{"formula": "C diffusion along the coincidence interface of Cu(111) with bcc Ta(110)", "case": "14:10 interface supercell, azimuthal rotation 10.2°, misfit strain of 3.1% and -2.7% taken up by Ta", "xc": "RPBE", "remark": "the same calculation in r2SCAN missed its lab check; an idealized interface", "energy of substitutional C relative to the lowest-energy C configuration there [eV]": 0.42}
{"formula": "C transport along the coincidence interface of Cu(111) with Mo(110)", "case": "10:8 interface supercell, azimuthal rotation 5.3°, misfit strain of 0.3% and -1.7% taken up by Mo", "xc": "PBEsol", "remark": "the same calculation in r2SCAN missed its lab check; an idealized interface", "energy of substitutional C relative to the lowest-energy C configuration there [eV]": 1.01, "E(C_i) − E(most stable C state there) [eV]": 0.00}